Computed values

We ran PBE0-D3(BJ) on r2SCAN+rVV10 geometries on the reaction Si-N + HF → Si-F + H-N of one molecule with one Si-N bond in a-Si3N4 (attack on the Si of an SiN4 unit at one 1.66 Å bond chosen for a low saddle point, leaving N shared by 3 Si at 113° and 121° to that bond) (remark: the same calculation in r2SCAN+rVV10 missed its lab check on reaction energies; a learned potential made the glass; the attacked bond doesn't fully break) and found that its energy change on reaction, starting from the free gas and the gas-free glass (negative when favoured) is -1.58 eV.
We ran RPBE//r2SCAN+rVV10 on the etch step (*Si)2(*SiCl)Si• + IF5(g) → (*Si)2(*SiCl)SiF + IF4(g) (the dangling bond taking F from IF5) on Si(100)-(2×1), with one Cl on each dimer atom (1.18 nm² cell) (remark: not checked against measurements; its electronic state is in doubt) and found that its energy of the adsorbed products relative to the separated reactants, before desorption is -1.85 eV and its desorption energy of the volatile product is -0.09 eV.
When the etch step *OH + *OH → *O + H2O(g) (H2O forming from OH and a neighbouring OH; once the site has reacted with 2 HCl) on clean (0001)-oriented α-Al2O3 slab (cell area 1.37 nm²) is calculated with HSE06-D3(BJ)//r2SCAN+rVV10 (remark: not checked against measurements; other bonds change too; the initial surface may have a lower form), the reaction energy to the separated products, at the best site found is 2.74 eV.
We ran RPBE//r2SCAN+rVV10 on the etch step SF4(g) → F (on 1 Hf) + F (on 2 Hf) + SF2 (on 1 O) (SF4 breaking its S-F bond) on bare monoclinic HfO2(001) (1.06 nm² cell) (remark: not checked against measurements; the surface is metastable, as it has a lower form) and found that its reaction energy from the separated reactants to the product is -3.64 eV.
When the reaction H2* → 2 H* on Ru(0001) precovered with 2.5 chd per nm² (1.59 nm² cell, chd: 1,3-cyclohexadiene) is calculated with r2SCAN+rVV10//rev-vdW-DF2 (remark: not checked against measurements; an adsorbed state may be short-lived), the reaction energy at infinite separation of the adsorbed species is -0.77 eV.
When the reaction Hf-O + H2O → Hf-OH + H-O of one molecule with one Hf-O bond in a-Hf2Si2O5N2 (at one 1.89 Å bond picked as typical, with the attacked Hf bonded to 3 O and 2 N, and the leaving O to 1 Si and 1 Hf at an angle of 157° to the bond) is calculated with r2SCAN+rVV10 (remark: this method missed its lab check on reaction energies; a learned potential made the glass; the search is unsure in glasses with a metal; the attacked bond doesn't fully break), the energy change on reaction, starting from the free gas and the gas-free glass (negative when favoured) is 0.33 eV.
When *AlH2Cl → *AlH2 + *Cl over Ir(111) is calculated with optB88-vdW//rev-vdW-DF2 (remark: this method puts whole depositions too far uphill; a bond is so stretched that an adsorbate may be little more than its pieces), the reaction energy at infinite separation of the adsorbed species is 1.09 eV.
When the reaction SiI3N(C(CH3)(NCH(CH3)2))(CH(CH3)2)* → iPr-amd* + SiI3* on Co/Si-terminated CoSi(100) (iPr-amd: N,N'-diisopropylacetamidinate) is calculated with rev-vdW-DF2 (remark: not checked against measurements; an adsorbate has partly split; a lower, chelated state may have been missed), the reaction energy at infinite separation of the adsorbed species is -1.60 eV.
We ran r2SCAN+rVV10 on the reaction [C6H4N3]* + MoO2Cl2 → Cl* + [C6H4N3]MoO2Cl at a full inhibitor layer of benzotriazole (bound by benzotriazole + OH* → C6H4N3* + H2O; 2.1 per nm²), less one molecule per cell, on amorphous SiO2 with 4.1 OH per nm² (1.45 nm² cell) (remark: not checked against measurements; one patch of a glass that a learned potential made; the reference layer relaxed to a lower form; the slab has a lower form) and found that its energy change of reaction from isolated reactants to adsorbed products is -0.24 eV.
We ran optB88-vdW//rev-vdW-DF2 on *C2H6 → *C2H5 + *H over Pt(111) (remark: not checked against measurements) and found that its reaction energy at infinite separation of the adsorbed species is -0.10 eV.
When the reaction Ru(tmm)(CO)3 → Ru(tmm)(CO)2* + CO* (Ru(tmm)(CO)3 = tricarbonyl(trimethylenemethane)ruthenium) at a full inhibitor layer of butanethiol (bound by BuSH → C4H9S* + ½ H2; 6.1 per nm²), less one molecule per cell, on bare Cu(111) slab (supercell area of 1.48 nm²) is calculated with rev-vdW-DF2//r2SCAN+rVV10 (remark: not checked against measurements; the inhibitors move aside, over an unknown barrier), the energy change of reaction from isolated reactants to adsorbed products is 2.59 eV.
When the surface step HCOOH* + O* → HCOO* + OH* on the (321) face of molybdenum is calculated with optB88-vdW//rev-vdW-DF2 (remark: not checked against measurements), the reaction energy at infinite separation of the adsorbed species is -0.71 eV.
When chlorine transfer from adsorbed TaCl3 to the N-terminated ε-TaN(10-11) surface to form adsorbed TaCl2 is calculated with optB88-vdW//rev-vdW-DF2 (remark: this method puts whole depositions too far uphill), the reaction energy at infinite separation of the adsorbed species is -0.47 eV.
When the reaction Ru(tmm)(CO)3 → Ru(tmm)(CO)2* + CO* (Ru(tmm)(CO)3 = tricarbonyl(trimethylenemethane)ruthenium) at a full inhibitor layer of aniline (bound by aniline → C6H6N* + ½ H2; 2.0 per nm²), less one molecule per cell, on bare Co(0001) (1.47 nm² cell) is calculated with rev-vdW-DF2//r2SCAN+rVV10 (remark: not checked against measurements), the energy change of reaction from isolated reactants to adsorbed products is -3.43 eV.
When splitting of chemisorbed CH2NH2 into adsorbed CH2NH and a hydrogen adatom on Si-terminated CoSi2(111) is calculated with r2SCAN+rVV10//rev-vdW-DF2 (remark: not checked against measurements), the reaction energy at infinite separation of the adsorbed species is -0.38 eV.
We ran r2SCAN+rVV10//rev-vdW-DF2 on CHNH* → CH* + NH* on Si-terminated RhSi(011) (MnP type, lattice parameters b < a < c) (remark: not checked against measurements) and found that its reaction energy at infinite separation of the adsorbed species is 1.32 eV.